Task: estimate the HSE06 result for CdZnAsI (R3m).
Answer: calculated smallest direct gap 0.524 eV

Q: What does PBE give for Co2IrNiAs2 (P-62m)?
A: The mass density is 10.90 g/cm^3, the average distance from each atom to its closest neighbor is 2.382 angstrom, the unit-cell parameter a is 6.424 angstrom, the lattice parameter c is 6.631 angstrom and the mean distance d<sub>avg</sub> of the 4 nearest atoms from the Ir site is 2.431 angstrom.

Task: estimate the PBE result for silver iodide (F-43m, No. 216) (+3% biaxial strain in the (001) plane).
Answer: E<sub>strained</sub> − E<sub>unstrained</sub> 3.371 meV/atom and mean in-plane stress (negative in compression) 0.495 GPa

Q: What does PBE give for SiSn (P63mc)?
A: The V/N is 27.9 Å^3/atom.

Task: estimate the PBEsol result for Cd1 Fe1 O2 (P4/mmm, No. 123).
Answer: magnetic moment 0.77 μB per atom

Q: What does PBE+U give for Cu2 Fe12 Gd2 Mn3 (R-3m, No. 166)?
A: The magnetic moment is 0.20 μB per atom.

Q: What does LDA give for L12 Ni<sub>3</sub>Pt?
A: The density of states within about 0.2 eV of the Fermi energy is 1.793 states/eV per atom, the spin polarization ratio near the Fermi energy is -53.11 % and the largest local magnetic moment (spin contribution) is 0.566 μB.

Task: estimate the GFN1-xTB (tight binding) result for NbWMo2S8 (Imm2) (-1.5% biaxial strain in the (010) plane).
Answer: density of states within about 0.4 eV of the Fermi energy 0.299 states/eV per atom

Task: estimate the PBE result for Cs2 I3 Rb1 (I4/mmm, No. 139).
Answer: average electron effective mass 0.36 m_e

Q: What does rigid-ion Morse (force field) give for Al2 Ca1 O6 Zr1 (R32, No. 155) (remark: without LO-TO splitting)?
A: The highest phonon wavenumber at q = 0 (without LO–TO splitting) is 931 cm^-1.

Task: estimate the PET-OMAD-S (machine-learned potential) result for CuPt-ordered InP<sub>0.5</sub>As<sub>0.5</sub> (+1% uniaxial strain along [0001]).
Answer: V/N 26.9 Å^3/atom

Task: estimate the LDA result for Cs2TeI6 (Fm-3m) (+2.4% shear strain between [110] and [001]).
Answer: calculated smallest direct gap 1.360 eV